Simulation summary

r²SCAN run on TaPtSi (space group Pnma, no. 62) finished: energy of formation = -0.75 eV/atom
vdW-DF-C09 run on Bi2Si3O9 (space group P63/m, no. 176) (remark: doubtful: it includes the strain energy of another functional's geometry) finished: energy of formation = -2.27 eV/atom
HSE06 run on Ca2LaN2 (space group R-3m, no. 166) (remark: doubtful: it includes the strain energy of another functional's geometry) finished: energy of formation = -0.97 eV/atom
PET-MAD-S 1.6 (machine-learned potential) run on Pd5Ag3 (space group Cmmm) finished: energy of formation = -0.03 eV/atom
HSE06 run on Y3RhPd2Ga3 (space group P-62m, no. 189) finished: energy of formation = -1.03 eV/atom
LDA run on Sc2AlN (space group P63/mmc, no. 194) (remark: doubtful: it includes the strain energy of another functional's geometry) finished: energy of formation = -1.39 eV/atom
LDA run on ScSbSe2Te (space group Cm, no. 8) (remark: doubtful: it includes the strain energy of another functional's geometry) finished: energy of formation = -0.90 eV/atom
LDA run on ordered In0.5Ga0.5Se0.5Te0.5 (space group P3m1, no. 156) (remark: doubtful: it includes the strain energy of another functional's geometry) finished: energy of formation = -0.33 eV/atom
HSE06 run on PtGaSi (space group P4/nmm) (remark: doubtful: it includes the strain energy of another functional's geometry) finished: energy of formation = -0.64 eV/atom
MACE-MPA-0 (machine-learned potential) run on TaVMnOs (space group I4/mmm, no. 139) finished: energy of formation = -0.25 eV/atom
HSE06+D3(BJ) run on VOBr2I (space group C2/m, no. 12) (remark: doubtful: it includes the strain energy of another functional's geometry) finished: energy of formation = -1.24 eV/atom
BEEF-vdW run on Sr3Ca4Zn (space group P4/mmm, no. 123) (remark: doubtful: it includes the strain energy of another functional's geometry) finished: energy of formation = -0.04 eV/atom